Simulation summary

Within r2SCAN, an O atom (bonded to 1 Ga and 3 Zn; 3.96 Å from the defect) at interstitial H (charge -1; as a hydroxyl; nearest metals Zn at 2.5 Å, Zn at 2.5 Å, Zn at 3.3 Å, Zn at 3.4 Å and Zn at 3.6 Å) in gallium zinc oxide (amorphous, 1 Ga per 5 Zn) (remark: such values missed their lab check; a learned potential made the glass; it may ionize in a larger cell; metals trap two of the electrons, and in HSE06 such forms are almost never as stable as charge +1) is found to have a quadrupole coupling C_Q of ¹⁷O of 2.83 MHz and a field-gradient asymmetry η of 0.54.
An O atom (bonded to 2 Ga and 1 Zn; 2.82 Å from the defect) at interstitial H (charge +1; as a hydroxyl; nearest metals Ga at 2.5 Å, In at 2.6 Å, In at 2.8 Å, In at 3.1 Å and In at 3.3 Å) in amorphous 3:2:1 indium-gallium-zinc oxide was studied in r2SCAN (remark: such values missed their lab check; a learned potential made the glass), where its quadrupole coupling C_Q of ¹⁷O equals 5.67 MHz and its field-gradient asymmetry η equals 0.33.
Within r2SCAN, an O atom (bonded to 1 In and 3 Zn; 3.68 Å from the defect) at an O vacancy (charge 0; the missing O was bonded to 4 Zn; nearest metals Zn at 1.7 Å, Zn at 1.8 Å, Zn at 1.9 Å, Zn at 2.1 Å and Zn at 3.2 Å) in indium zinc oxide (amorphous, 1 In per 5 Zn) (remark: such values missed their lab check; a learned potential made the glass; it may ionize in a larger cell) is found to have a quadrupole coupling C_Q of ¹⁷O of 3.21 MHz and a field-gradient asymmetry η of 0.89.
Within HSE06 on r²SCAN geometries, an O atom (bonded to 2 In and 2 Ga; 3.97 Å from the defect) at an O vacancy with one H 2.3 Å away (charge -1; as H on metal; the missing O was bonded to 1 In, 2 Ga and 1 Zn; the metals nearest to the vacant site are Ga at 1.6 Å, In at 1.7 Å, Ga at 2.5 Å, Zn at 2.6 Å and In at 3.7 Å) in amorphous In-Ga-Zn oxide (In:Ga:Zn = 1:2:1) (remark: such values missed their lab check; a learned potential made the glass; metals trap two of the electrons, and in HSE06 such forms are almost never as stable as charge +1; the sign means little, as η is near 1) is found to have a quadrupole coupling C_Q of ¹⁷O of 2.68 MHz.
Within LAK on r²SCAN geometries, an O atom (bonded to 3 Ga; 3.66 Å from the defect) at interstitial H (charge -1; as a hydroxyl; nearest metals Ga at 2.3 Å, Ga at 2.5 Å, Ga at 2.6 Å, Ga at 2.7 Å and Ga at 2.9 Å) in indium gallium oxide (amorphous, 1 In per 5 Ga) (remark: such values missed their lab check; a learned potential made the glass; metals trap two of the electrons, and in HSE06 such forms are almost never as stable as charge +1; includes a lasting rearrangement of the glass) is found to have a quadrupole coupling C_Q of ¹⁷O of 4.84 MHz.
An O atom (bonded to 1 In, 1 Ga and 1 Zn at 1.82 to 2.11 Å) in amorphous 1:4:1 indium-gallium-zinc oxide (quenched structure 4, no defects) was studied in LAK on r²SCAN geometries (remark: such values missed their lab check; a learned potential made the glass), where its quadrupole coupling C_Q of ¹⁷O equals 5.78 MHz.
An O atom (bonded to 3 Zn; 2.31 Å from the defect) at interstitial H (charge -1; as a hydroxyl; nearest metals Zn at 2.3 Å, Zn at 2.4 Å, Zn at 2.6 Å, Zn at 2.7 Å and Ga at 3.0 Å) in gallium zinc oxide (amorphous, 1 Ga per 2 Zn) was studied in LAK on r²SCAN geometries (remark: such values missed their lab check; a learned potential made the glass; metals trap two of the electrons, and in HSE06 such forms are almost never as stable as charge +1; includes a lasting rearrangement of the glass), where its quadrupole coupling C_Q of ¹⁷O equals 4.31 MHz.
An O atom (bonded to 2 Ga and 1 Zn at 1.84 to 1.90 Å) in gallium zinc oxide (amorphous, 2 Ga per 1 Zn) (quenched structure 4, no defects) was studied in LAK on r²SCAN geometries (remark: such values missed their lab check; a learned potential made the glass), where its quadrupole coupling C_Q of ¹⁷O equals 3.77 MHz.